## 4H-SiC [P63mc], Si on C's site next to interstitial O, 4H polytype, charge +1, spin 1/2, on the quasi-cubic site of C, about C1 symmetry, nucleus: Si with 3 C at 1.85 to 1.90 Å, 1 O at 1.96 Å and 1 Si at 2.28 Å, 2.28 Å from the atom with the most spin
HSE06 results
remark: this charge is never the stable one; the isotropic part lacks core polarization
²⁹Si principal hyperfine coupling constant (smallest in magnitude): -19.8 MHz
intermediate-magnitude principal value of the ²⁹Si hyperfine tensor: -23.1 MHz
²⁹Si principal hyperfine coupling constant of largest magnitude: -92.9 MHz

## diamond cubic elemental silicon, (Ga_Si–Te_Si) defect complex, charge 0, spin 1/2, about C3v symmetry, nucleus: Si with 4 Si at 2.36 Å, 4.48 Å from the atom with the most spin, mean of 3 alike, the higher in isotropic coupling's size of 2 such
HSE06 results
remark: the cell is far too small for this state; sensitive to the k-mesh; the isotropic part lacks core polarization
²⁹Si principal hyperfine coupling constant (smallest in magnitude): -22.7 MHz
intermediate-magnitude principal value of the ²⁹Si hyperfine tensor: -22.9 MHz
²⁹Si principal hyperfine coupling constant of largest magnitude: -23.0 MHz